Compound; Space group; Theory; Remark; Excess enthalpy over a mechanical mixture of Pm BaGe3Se4 and Pm BaGe3Te4 [meV atom⁻¹]
Ba2Ge6Te7Se; Cm; r²SCAN; doubtful: it includes the strain energy of another functional's geometry; 14.18